tetragonal Ca1 H6 Ir1 Na1 (P4/nmm), biaxial ε∥ = -0.8%, (001) plane | HSE06 | electron effective mass 0.53 electron masses